Mg2HgSe2 [P3c1] | HSE06 | calculated minimum direct band gap: 1.13 eV | calculated SOC-corrected band gap: 1.05 eV
PtTe5 [P-3m1], (0001) surface | r2SCAN+D4 | specific surface energy: 0.18 J/m2
Mg2NbN3 [P2_1/c] | r2SCAN | formation energy: -1.23 eV per atom
Sr2CaAlO4F [Ima2] | HSEsol | calculated minimum direct band gap: 6.70 eV | volumetric mass density: 4.61 g/cc | E_hull (compound itself excluded from the hull): 14 meV per atom